Computed values

Within DFT (r2SCAN), CsO₂Sb (C2/c, No. 15) is found to have a bulk modulus of 24 GPa.
BNi₃Sc (Pm-3m, No. 221) was studied in DFT (r2SCAN), where its bulk modulus equals 179 GPa.
CuFeGa₂Te₆Tl₂ (P-4m2, No. 115) was studied in r²SCAN+rVV10, where its bulk modulus equals 40 GPa.
Within r²SCAN+U, Ni₂O₈Sn₃ (R-3m, No. 166) is found to have a bulk modulus of 101 GPa.
Within r²SCAN+rVV10, BaSe (Immm) is found to have a bulk modulus of 41 GPa. When BaSe (Fm-3m) is measured, the bulk modulus is 41.5 GPa.
Within DFT (r2SCAN), Mg2CrTiN4 (C2/m) is found to have a bulk modulus of 212 GPa.
Within DFT (r2SCAN), tetragonal copper manganese arsenide is found to have a bulk modulus of 86 GPa.
MnOs (Pm-3m, No. 221) was studied in DFT (r2SCAN), where its bulk modulus equals 260 GPa.
Al₃Ca₂Mn (P4₃32, No. 212) was studied in DFT (r2SCAN), where its bulk modulus equals 57 GPa.
PbPd₉ (P4/mmm, No. 123) was studied in DFT (r2SCAN), where its bulk modulus equals 166 GPa.
F₃Mn₂N (F-43m, No. 216) was studied in r²SCAN+U+rVV10, where its bulk modulus equals 62 GPa.
Within DFT (r2SCAN), B₂Be₂Fe (Pnnm, No. 58) is found to have a bulk modulus of 177 GPa.
Within r²SCAN+rVV10, YMoSbO7 (P-3) is found to have a bulk modulus of 55 GPa.
Co₅Mn₂Sn (Cmmm, No. 65) was studied in DFT (r2SCAN), where its bulk modulus equals 179 GPa.
Within r²SCAN+rVV10, Li3NbTe4 (P-43m) is found to have a bulk modulus of 9 GPa.
silicon(II) sulfide (C2/c, No. 15) was studied in r²SCAN+rVV10, where its bulk modulus equals 39 GPa.